Simulation summary

With r2SCAN, we obtain for Ta4SiSb2 in I4/mcm an electric field gradient V_zz at Ta of 12.6 ×10²¹ V/m², a η of the EFG at Ta of 0.69, a magnitude of C_Q(Ta) of 965 MHz, a position of the highest-frequency peak in the tantalum NQR spectrum of 196 MHz, an electric field gradient V_zz at Si of 2.69 ×10²¹ V/m² and a η of the EFG at Si of 0.00. With r2SCAN+rVV10, we obtain for C8H8HgN4S2 in Fdd2 an electric field gradient V_zz at S of 20.0 ×10²¹ V/m², a η of the EFG at S of 0.94, a magnitude of C_Q(S) of 33.6 MHz and a position of the highest-frequency peak in the sulfur NQR spectrum of 19.1 MHz. With r2SCAN+rVV10, we obtain for C12H26Cl2N2O2 in P-1 an electric field gradient V_zz at O of -16.8 ×10²¹ V/m², a η of the EFG at O of 0.89, a magnitude of C_Q(O) of 10.4 MHz, a position of the highest-frequency peak in the oxygen NQR spectrum of 2.80 MHz, an electric field gradient V_zz at N of 2.36 ×10²¹ V/m² and a η of the EFG at N of 0.97. Calculations on CuNiBaSi in P6_3mc, no. 186 with r2SCAN yield an electric field gradient V_zz at Ba of -22.1 ×10²¹ V/m², a η of the EFG at Ba of 0.00, a magnitude of C_Q(Ba) of 126 MHz, a position of the highest-frequency peak in the barium NQR spectrum of 63.1 MHz, an electric field gradient V_zz at Ni of 4.30 ×10²¹ V/m² and a η of the EFG at Ni of 0.00. With r2SCAN+rVV10, we obtain for Mo3WTe2Se2S4 in P3m1, no. 156 an electric field gradient V_zz at W of -19.7 ×10²¹ V/m² and a η of the EFG at W of 0.00. With r2SCAN, we obtain for YMg3Zn8 in P3m1 an electric field gradient V_zz at Y of -2.13 ×10²¹ V/m² and a η of the EFG at Y of 0.00. Calculations on K6Br5Cl in C2/m, no. 12 with r2SCAN+rVV10 yield an electric field gradient V_zz at Cl of 0.06 ×10²¹ V/m², a η of the EFG at Cl of 0.15, a magnitude of C_Q(Cl) of 0.119 MHz and a position of the highest-frequency peak in the chlorine NQR spectrum of 0.060 MHz. Calculations on GaPt2 in Pnma, no. 62 with r2SCAN yield an electric field gradient V_zz at Ga of 5.08 ×10²¹ V/m², a η of the EFG at Ga of 0.28, a magnitude of C_Q(Ga) of 21.0 MHz and a position of the highest-frequency peak in the gallium NQR spectrum of 10.6 MHz. With r2SCAN, we obtain for Co2YSiB in I4mm, no. 107 an electric field gradient V_zz at Si of 2.22 ×10²¹ V/m², a η of the EFG at Si of 0.00, an electric field gradient V_zz at B of 0.96 ×10²¹ V/m², a η of the EFG at B of 0.00, a magnitude of C_Q(B) of 0.938 MHz and a position of the highest-frequency peak in the boron NQR spectrum of 0.469 MHz. With r2SCAN, we obtain for TiV2C2 in Immm an electric field gradient V_zz at Ti of 8.30 ×10²¹ V/m², a η of the EFG at Ti of 0.08, a magnitude of C_Q(Ti) of 49.6 MHz, a position of the highest-frequency peak in the titanium NQR spectrum of 10.6 MHz, an electric field gradient V_zz at V of -6.42 ×10²¹ V/m² and a η of the EFG at V of 0.47. With r2SCAN, we obtain for Rh5NiTa2 in Pbam, no. 55 an electric field gradient V_zz at Ta of -0.99 ×10²¹ V/m², a η of the EFG at Ta of 0.37, a magnitude of C_Q(Ta) of 76.0 MHz, a position of the highest-frequency peak in the tantalum NQR spectrum of 16.1 MHz, an electric field gradient V_zz at Ni of 0.48 ×10²¹ V/m² and a η of the EFG at Ni of 0.62. With r2SCAN, we obtain for Ba2Au3Ga4Si in P-4m2 an electric field gradient V_zz at Ba of 3.50 ×10²¹ V/m², a η of the EFG at Ba of 0.94, a magnitude of C_Q(Ba) of 20.0 MHz, a position of the highest-frequency peak in the barium NQR spectrum of 11.4 MHz, an electric field gradient V_zz at Si of -4.47 ×10²¹ V/m² and a η of the EFG at Si of 0.00. Calculations on Ga2AgHf in P4/mmm, no. 123 with r2SCAN yield an electric field gradient V_zz at Ga of 9.50 ×10²¹ V/m², a η of the EFG at Ga of 0.39, a magnitude of C_Q(Ga) of 39.3 MHz and a position of the highest-frequency peak in the gallium NQR spectrum of 20.1 MHz. Calculations on Fr2PbI2Cl2 in I4/mmm with r2SCAN+rVV10 yield an electric field gradient V_zz at Fr of 1.14 ×10²¹ V/m², a η of the EFG at Fr of 0.00, an electric field gradient V_zz at Pb of -16.1 ×10²¹ V/m², a η of the EFG at Pb of 0.00, an electric field gradient V_zz at I of 16.3 ×10²¹ V/m² and a η of the EFG at I of 0.00. With r2SCAN, we obtain for SrPb2Br6·5H2O in C2/c an electric field gradient V_zz at Sr of 2.93 ×10²¹ V/m², a η of the EFG at Sr of 0.58, a magnitude of C_Q(Sr) of 21.6 MHz, a position of the highest-frequency peak in the strontium NQR spectrum of 3.50 MHz, an electric field gradient V_zz at Pb of 5.73 ×10²¹ V/m² and a η of the EFG at Pb of 0.50. Calculations on calcium hafnate in I4/mcm, no. 140 with r2SCAN yield an electric field gradient V_zz at Ca of -4.56 ×10²¹ V/m², a η of the EFG at Ca of 0.00, a magnitude of C_Q(Ca) of 4.50 MHz, a position of the highest-frequency peak in the calcium NQR spectrum of 0.964 MHz, an electric field gradient V_zz at Hf of -4.71 ×10²¹ V/m² and a η of the EFG at Hf of 0.00.